Simulation summary

ordered In0.5Al0.5N (No. 26), Ge at the In position, under +0.8% of biaxial strain in the (001) plane (on the ordered crystal's own axes), 1 in 8 by DFT-PBE → cell length a 3.348 angstrom, b 5.863 angstrom, unit-cell parameter c 5.369 angstrom, average bond length at the dopant site (4 nearest neighbors) 1.953 angstrom, per-atom volume change ΔV/V_0 -0.541 %
TiSeTe (No. 156), atomically thin sheet, 3 layers by DFT (LDA) → N(E) within ~0.2 eV of E_F 0.436 states/eV per atom
K4ZnAs2 (No. 166), neutral vacant K site (9-fold site), 28-atom cell by PBE+D3(BJ) → net spin magnetisation per cell 0.998 Bohr magnetons, maximum site-projected spin moment 0.195 Bohr magnetons
marcasite ruthenium diphosphide, (100) face, 10.2 Å film by DFT-PBEsol → specific surface energy 2.75 J/m²
hexagonal diamond Sn (P63/mmc), (10-10) surface, 12.0 Å film, hydrogen-capped by DFT-PBEsol → electron affinity (EA) 4.21 eV
barium tin tetrafluoride (No. 129), atomically thin sheet, 1 layer by PBE+D3(BJ) → average nearest-neighbor distance 2.348 angstrom, thickness t measured between outermost atomic centres 8.300 angstrom, cell length a 4.408 angstrom
MnP-type platinum monosilicide, (001) face, 8.9 Å film by DFT-PBEsol → average nearest-neighbor distance 2.397 angstrom, slab thickness between the outermost nuclei 7.886 angstrom, smallest interatomic separation 2.367 angstrom
PdTe2 (P-3m1), (10-10) surface, 17.5 Å film by r2SCAN+rVV10 → N(E) within ~0.2 eV of E_F 0.388 states/eV per atom
ordered Sn1.5Ge1.5N4 (No. 166), neutral N self-interstitial, 28-atom cell, from the pure elements by MACE-MPA-0 (machine-learned potential) → E_f 2.77 eV
ordered In0.5Ga0.5N (No. 156), (11-20) face, 5.0 Å film by DFT-PBEsol → IP 5.34 eV
Ta3SiGe4 (P-43m) by DFT-PBE → V/N 24.6 A^3/atom
ordered Sn0.25Ge0.75 (No. 115), neutral Sn-on-Ge antisite (next to 4 Ge), 32-atom cell, Ge-rich by PET-OMAD-S (machine-learned potential) → E_f -0.15 eV
In4P2AsSb (P-42m), Si substituting for Sb, 1 in 4 by DFT-PBEsol (remark: doubtful) → energy of substitution 0.90 eV
ordered Sc0.8In0.2N (No. 71) by DFT-PBE → theoretical energy band gap 0.63 eV
ordered GaSb0.1P0.7As0.2 (No. 6) by PET-MAD-S 1.6 (machine-learned potential) → V/N 21.5 A^3/atom
distrontium copper trioxide (No. 71), (100) face, 7.1 Å film by BLYP → E_vac − E_F 0.92 eV